Calculated properties

formula, space group, case, functional, remark, result
rhombohedral Sr3InRhO6, R-3c, -, PBEsol+DMFT, -, maximum dynamically screened moment of a d shell in the paramagnetic state 0.000 Bohr magnetons; highest instantaneous on-site magnetic moment of the d electrons 1.017 Bohr magnetons
Fe2Ir5Ni2, C2/m, "(100) surface, 10.5 Å film", PBEsol+DMFT, not the ground state, maximum dynamically screened moment of a d shell in the paramagnetic state 2.641 Bohr magnetons; highest instantaneous on-site magnetic moment of the d electrons 2.851 Bohr magnetons
CaNi2Al2, Fmmm, -, PBEsol+DMFT, -, maximum dynamically screened moment of a d shell in the paramagnetic state 0.042 Bohr magnetons; highest instantaneous on-site magnetic moment of the d electrons 0.939 Bohr magnetons; effective mass enhancement 1.134
VCo5, Cmmm, "(010) surface, 10.5 Å film", PBEsol+DMFT, -, maximum dynamically screened moment of a d shell in the paramagnetic state 0.729 Bohr magnetons; highest instantaneous on-site magnetic moment of the d electrons 1.852 Bohr magnetons; effective mass enhancement 2.013
Sc5Co4Sn, P4/mmm, "(110) surface, 4.3 Å film", PBEsol+DMFT, -, maximum dynamically screened moment of a d shell in the paramagnetic state 0.348 Bohr magnetons; highest instantaneous on-site magnetic moment of the d electrons 1.439 Bohr magnetons; effective mass enhancement 1.297
cubic Cs2RbFeF6, Fm-3m, -, PBEsol+DMFT, -, maximum dynamically screened moment of a d shell in the paramagnetic state 4.806 Bohr magnetons; highest instantaneous on-site magnetic moment of the d electrons 4.824 Bohr magnetons
tetragonal Cr8N, P42/mnm, "neutral N-site vacancy (VN), periodic cell with 36 atoms", PBEsol+DMFT, -, maximum dynamically screened moment of a d shell in the paramagnetic state 0.377 Bohr magnetons; highest instantaneous on-site magnetic moment of the d electrons 2.049 Bohr magnetons
tetragonal BaMnRhAs2, I-4m2, -, PBEsol+DMFT, -, maximum dynamically screened moment of a d shell in the paramagnetic state 2.349 Bohr magnetons; highest instantaneous on-site magnetic moment of the d electrons 2.912 Bohr magnetons
wolframite-type nickel molybdate, P2/c, "substitutional Cu on the Ni site (CuNi), 1 out of 4", PBEsol+DMFT, not the ground state, maximum dynamically screened moment of a d shell in the paramagnetic state 1.811 Bohr magnetons; highest instantaneous on-site magnetic moment of the d electrons 1.869 Bohr magnetons
monoclinic Hf2CoSn(100) surface, P21/m, d_slab = 10.9 Å, PBEsol+DMFT, -, maximum dynamically screened moment of a d shell in the paramagnetic state 0.086 Bohr magnetons; highest instantaneous on-site magnetic moment of the d electrons 1.436 Bohr magnetons; effective mass enhancement 1.062
orthorhombic CoNiGe, Pmc21, "neutral Ni-site vacancy (VNi) (next to 4 Co, 5 Ge and 4 Ni), periodic cell with 24 atoms", PBEsol+DMFT, -, maximum dynamically screened moment of a d shell in the paramagnetic state 0.350 Bohr magnetons; highest instantaneous on-site magnetic moment of the d electrons 1.459 Bohr magnetons
cubic NbCo5, F-43m, "substitutional Zr on the Nb site (ZrNb), 1 out of 4", PBEsol+DMFT, -, maximum dynamically screened moment of a d shell in the paramagnetic state 1.424 Bohr magnetons; highest instantaneous on-site magnetic moment of the d electrons 1.798 Bohr magnetons